Compound & System & Theory & Shortest F-Ni distance from the solute [Å] \\
\hline
F_i at the (101) twin boundary in MnP-type NiSi & most stable site, one solute atom per 1.01 nm² & r²SCAN & 2.32 \\
interstitial F at the Σ5 (210)[001] symmetric tilt grain boundary in fluorite NiSi2 & most stable site, one solute atom per 1.30 nm² & r²SCAN & 2.18 \\